- Rh(PF3)4 on Si-terminated RhSi(011) in the MnP structure, indexed with b < a < c: rev-vdW-DF2 (remark: some starts fell apart, so it may be short-lived) shortest bond from adsorbate Rh to surface Si 2.58 Å, shortest bond from adsorbate Rh to surface Rh 2.97 Å, shortest bond from adsorbate P to surface Rh 2.38 Å, longest Rh-P bond length within the adsorbate 2.53 Å, longest F-P bond length within the adsorbate 1.74 Å
- RhCl(CO)2 adsorbed on Rh(111) precovered with 9.9 Si per nm², 1.01 nm² cell: rev-vdW-DF2 (remark: a pose with a barely broken bond is lower; an adsorbed state may be short-lived; it may split as it lands) shortest bond from adsorbate Rh to surface Si 2.33 Å, shortest bond from adsorbate Rh to surface Rh 2.89 Å, shortest bond from adsorbate C to surface Si 1.91 Å, shortest bond from adsorbate C to surface Rh 2.08 Å, shortest bond from adsorbate O to surface Si 1.70 Å, shortest bond from adsorbate Cl to surface Si 2.14 Å